Simulation summary

With AM05, we obtain for HgMgS4Zn2 (I-42m, #121) (on the lattice of MgHgZn2Se4) a theoretical smallest direct gap of 1.142 eV.
With DFT (PBEsol), we obtain for HfO6Si2 (Cm, #8) (on the lattice of HfTi2O6) a theoretical smallest direct gap of 2.307 eV.
With M11, we obtain for GaN3Sc2 (I4/mmm, #139) (at 9 GPa) a theoretical smallest direct gap of 6.966 eV.
Calculations on BiCsLi4RbSb (Pmm2, #25) with evGW@r2SCAN yield a theoretical smallest direct gap of 1.628 eV.